Calculated properties

rev-vdW-DF2 predicts that an ordered monolayer of the phosphonic acid C7H9O3P (R-PO(OH)2 → RPO3H* + ½ H2, R = benzyl) on bare Ni(111) (4.81 molecules per nm², 2 per cell) (remark: this kind of calculation missed its lab check) has a monolayer thickness (from the uncoated surface's top atom to the molecules', not counting H) of 8.3 Å.
rev-vdW-DF2 predicts that an ordered monolayer of the phosphonic acid C11H25O4P (R-PO(OH)2 → RPO3H* + H*, R = 11-hydroxyundecyl, H* on a surface anion) on bare monoclinic ZrO2(-111) (4.51 molecules per nm², 2 per cell) (remark: this kind of calculation missed its lab check; a proton has passed between the heads, so the equation gives their average form) has a monolayer thickness (from the uncoated surface's top atom to the molecules', not counting H) of 14.6 Å.
rev-vdW-DF2 predicts that an ordered monolayer of the carboxylic acid C9H18O2 (R-COOH → RCOO* + H*, R = octyl, H* on a surface anion) on bare tetragonal SrTiO3(001), SrO-ended (4.95 molecules per square nanometre, with 3 in the computational cell) (remark: this kind of calculation missed its lab check) has a monolayer thickness (from the uncoated surface's top atom to the molecules', not counting H) of 11.3 Å.
rev-vdW-DF2 predicts that an ordered monolayer of the alcohol C12H26O (R-OH → RO* + ½ H2, R = dodecyl) on pristine (111) facet of Rh (4.6 molecules per square nanometre, with 2 in the computational cell) (remark: this kind of calculation missed its lab check) has a monolayer thickness (from the uncoated surface's top atom to the molecules', not counting H) of 13.6 Å.
rev-vdW-DF2 predicts that an ordered monolayer of the carboxylic acid C5H10O2 (R-COOH → RCOO* + ½ H2, R = butyl) on bare WC(0001), ending in W (5.47 molecules per nm², 2 per cell) (remark: this kind of calculation missed its lab check; a carboxylate has bent over, and binds through its carbon too) has a monolayer thickness (from the uncoated surface's top atom to the molecules', not counting H) of 6.7 Å.
rev-vdW-DF2 predicts that an ordered monolayer of the carboxylic acid C7H6O2 (R-COOH → RCOO* + H*, R = phenyl, H* on a surface anion) on bare (110)-oriented RuO₂ surface (5.1 molecules per square nanometre, with 2 in the computational cell) (remark: this kind of calculation missed its lab check; r2SCAN+rVV10's magnetism here may be an artefact; not every molecule is bonded to the surface; protons moved, so the layer isn't quite the equation's product; without spin, though the layer may be magnetic) has a monolayer thickness (from the uncoated surface's top atom to the molecules', not counting H) of 6.5 Å.
rev-vdW-DF2 predicts that an ordered monolayer of C6H6O (R-OH → RO* + H*, R = phenyl, H* on a surface anion) on bare α-Al2O3(1-102) (4.11 molecules per nm², 2 per cell) (remark: this kind of calculation missed its lab check) has a monolayer thickness (from the uncoated surface's top atom to the molecules', not counting H) of 4.6 Å.
rev-vdW-DF2 gives an ordered monolayer of the carboxylic acid C7H6O2 (R-COOH → RCOO* + ½ H2, R = phenyl) on bare CoSi2(111), ending in a Si-Co-Si trilayer (4.1 molecules per square nanometre, with 2 in the computational cell) (remark: this kind of calculation missed its lab check) a monolayer thickness (from the uncoated surface's top atom to the molecules', not counting H) of 6.4 Å.